When GePb₈C₃ in P3m1 is calculated with optB88-vdW, the density of states within about 0.4 eV of the Fermi level is 0.426 states/eV per atom.

When Co3Pt4Cu5 in P3m1 (+1.5% uniaxial strain along [11-20]) is calculated with PBEsol, the density of states within about 0.4 eV of the Fermi level is 0.760 states/eV per atom, the spin polarisation near the Fermi level is -33.27 %, the largest spin moment on one atom is 1.836 μB, the energy relative to the unstrained cell is 2.424 meV/atom and the uniaxial stress, positive in tension is 3.905 GPa.

We ran r2SCAN on Ga₂AgBa₂O₆ in C2/m and found that its density of states within about 0.4 eV of the Fermi level is 0.188 states/eV per atom.

We ran WC on InAl in Pmma and found that its density of states within about 0.4 eV of the Fermi level is 0.456 states/eV per atom.

When InAg₂Gd in Fm3̄m is calculated with HSE06, the density of states within about 0.4 eV of the Fermi level is 0.299 states/eV per atom, the spin polarisation near the Fermi level is -13.93 % and the largest spin moment on one atom is 7.149 μB.

We ran r2SCAN on Co5NiSn6 in Cmmm and found that its density of states within about 0.4 eV of the Fermi level is 0.496 states/eV per atom, its spin polarisation near the Fermi level is -25.77 % and its largest spin moment on one atom is 1.171 μB.

When Zn₁₁Ca₂Ba in Immm is calculated with r2SCAN+SOC, the density of states within about 0.4 eV of the Fermi level is 0.329 states/eV per atom.

When Co in P4132 (-2.4% biaxial strain in the (001) plane) is calculated with PBEsol, the density of states within about 0.4 eV of the Fermi level is 1.042 states/eV per atom, the spin polarisation near the Fermi level is -61.08 %, the largest spin moment on one atom is 1.695 μB, the energy relative to the unstrained cell is 14.24 meV/atom and the mean in-plane stress, positive in tension is -9.279 GPa. Experimentally, unstrained Co (phase not stated) has an ordered moment of 1.71 μB (for Co, net of 3d and 4s parts, neutron diffraction).

We ran r2SCAN+SOC on Ca4Cu8SnGeAs6 in I-42m and found that its density of states within about 0.4 eV of the Fermi level is 0.265 states/eV per atom.

When C₁₄H₄Te₁₂ in P1̄ (at 1.5 GPa) is calculated with rVV10, the density of states within about 0.4 eV of the Fermi level is 0.121 states/eV per atom.

We ran PBEsol on InRuO₄ in P2₁/c (+3% biaxial strain in the (001) plane, other dimensions held) and found that its density of states within about 0.4 eV of the Fermi level is 0.611 states/eV per atom, its spin polarisation near the Fermi level is -6.18 % and its largest spin moment on one atom is 0.710 μB.

We ran HSE06 on ZrHfSbAs in P3m1 and found that its density of states within about 0.4 eV of the Fermi level is 0.230 states/eV per atom.

We ran rev-vdW-DF2 on VPt2S2Se4 in P3m1 (spins ferromagnetic) and found that its density of states within about 0.4 eV of the Fermi level is 0.393 states/eV per atom, its spin polarisation near the Fermi level is 59.72 % and its largest spin moment on one atom is 1.347 μB.

We ran HSE06 on NiPt₂Mg in P4/mmm (spins alternating (001) planes) and found that its density of states within about 0.4 eV of the Fermi level is 0.325 states/eV per atom and its largest spin moment on one atom is 1.275 μB.

When Mo₂WZrS₈ in P6̄m2 is calculated with LDA, the density of states within about 0.4 eV of the Fermi level is 0.143 states/eV per atom.

We ran optB88-vdW on PbFe₃Te₂ in P6₃/mmc and found that its density of states within about 0.4 eV of the Fermi level is 0.841 states/eV per atom, its spin polarisation near the Fermi level is -22.30 % and its largest spin moment on one atom is 2.646 μB.